r2SCAN meta-GGA gives a 2D sheet of PtTi2S3Se3 an electron affinity of 5.33 eV.
DFT (PBEsol) predicts that PdPt2Ti (P4mm) (remark: doubtful: it includes the strain energy of another functional's geometry) has an energy of formation of -0.47 eV per atom.
HSE06 hybrid DFT predicts that Al2GeO5 (Pnma) has a calculated band gap of 5.75 eV.
GFN1-xTB (tight binding) gives Co3NiSi4 (R3) (+1.5% biaxial strain in the (0001) plane) a volume of 11.8 Å³ per atom.
DFT (PBE) gives Li3Mg5 (P3m1) a volume of 21.8 Å³ per atom.
DFT (PBEsol) gives a 2D sheet of SnAsSe3 (+4.8% uniaxial strain in its plane, at right angles to a shortest lattice vector, other dimensions held) a calculated band gap of 0.61 eV.
PBEsol+SOC predicts that a 2D sheet of MoSe2 has an ionization potential of 5.29 eV.
DFT (PBE) predicts that SnIn3Au4 (Pmm2) (-3.6% uniaxial strain along [001]) has a lattice constant b of 4.420 Å, a lattice constant c of 10.35 Å, a density of 11.80 g/cm³, a mean distance to the nearest neighbour of 2.782 Å, a shortest distance from Au to its first shell of neighbours of 2.773 Å and a longest distance from Au to its first shell of neighbours of 3.094 Å.
DFT-LDA gives Cd5S3Se2 (R3m) a mean electron mass of 0.07 electron masses.
SevenNet-0 (machine-learned potential) predicts that SbNbO4 (Pnna) has an energy of formation of -2.10 eV per atom.
HSEsol gives SbGaN2 (P3m1) a calculated band gap of 0.62 eV.
MACE-MPA-0 (machine-learned potential) gives BeGeBi2 (R3m) a volume of 28.4 Å³ per atom.
DFT-LDA predicts that SiGe (R-3m) (+1.5% uniaxial strain along [0001], other dimensions held) has a mean distance to the nearest neighbour of 2.375 Å, a shortest distance from Si to its first shell of neighbours of 2.355 Å and a longest distance from Si to its first shell of neighbours of 2.395 Å.
GW (G0W0@PBE) gives 2H-SnS2 (+2.4% biaxial strain in the (0001) plane) a calculated smallest direct gap of 1.881 eV. In experiments on unstrained SnS2 (CdI2 type, P-3m1), the smallest direct gap is 2.88 eV (single crystal, forbidden direct transitions, optical absorption).
WC predicts that Ga4TeSeS2 (P3m1) has a calculated smallest direct gap of 0.206 eV.
DFT (PBEsol) gives AlCuRh (Imma) (at 12 GPa) a volume of 13.0 Å³ per atom.
DFT (PBE) gives KLaRu2O6 (P4/mmm) a volume of 12.4 Å³ per atom.
r2SCAN+rVV10 gives SnSSe (C2/m) a hole mass (harmonic mean over directions) of 0.489 m_e.
DFT (PBEsol) predicts that Sn4Ni3Co3S4 (Cm) has a lattice constant a of 9.216 Å, a lattice constant b of 5.323 Å, a lattice constant c of 9.279 Å, a density of 7.406 g/cm³, a mean distance to the nearest neighbour of 2.289 Å and a β of the conventional cell of 109.7 °.
rev-vdW-DF2 predicts that ScGe2SbSe5 (P3m1) (-3% uniaxial strain along [1-100]) has a volume of 23.8 Å³ per atom.
DFT-LDA predicts that CrAgSeTe (R3m) (-1.5% biaxial strain in the (0001) plane) has a net moment of 0.75 μB per atom.
B3LYP gives Bi4Sb2Te9 (C2/m) (-4.5% uniaxial strain along [010]) a calculated band gap of 0.57 eV.
PET-OMat-S (machine-learned potential) gives Pd4ZrCaP4 (C2/m) (+0.5% biaxial strain in the (100) plane) a volume of 16.3 Å³ per atom.
EAM (force field) gives NiPdPtFe9 (Amm2) a lowest optical phonon at the zone centre (negative if imaginary) of 55.93 cm⁻¹.
r2SCAN meta-GGA predicts that VCo2LiO6 (C2/m) has a calculated gap between filled and empty bands at the mesh's k-points, which can be wider than the band gap (0 if under 0.1 eV) of 1.00 eV.
DFT (PBE) predicts that rhombohedral GeTe (+1.6% biaxial strain in the (0001) plane, other dimensions held) has an energy relative to the unstrained cell of 4.118 meV/atom and a mean in-plane stress, positive in tension of 1.604 GPa.
HSE06 hybrid DFT gives Li2Mn3GaO8 (R-3m) a calculated band gap of 0.00 eV.
DFT-LDA predicts that AlInPSb (R3m) (+2% biaxial strain in the (0001) plane) has a lattice constant a of 4.270 Å, a lattice constant c of 20.68 Å, a density of 4.492 g/cm³, a mean distance to the nearest neighbour of 2.560 Å, a shortest distance from Al to its first shell of neighbours of 2.534 Å and a longest distance from Al to its first shell of neighbours of 2.639 Å.
HSE06@PBE gives ZnSiO3 (R32) (+3% uniaxial strain along [11-20]) a calculated band gap of 5.06 eV.
DFT-LDA predicts that BeBrCl (Ima2) has a calculated smallest direct gap of 5.467 eV.
r2SCAN+D3(BJ) gives Mo3WS8 (Pm) a density of states within about 0.4 eV of the Fermi level of 0.284 states/eV per atom.
WC gives MgLaScO4 (I4mm) a mean electron mass of 0.63 electron masses.